| Crystal | System | Theory | d(H_ads–Ir_surf), shortest [angstrom] |
|---|---|---|---|
| incoming H atom adsorbed on Ir(111) with 1.9 CH2CHCH2 per nm² already on the surface | 1.03 nm² cell | rev-vdW-DF2 | 1.60 |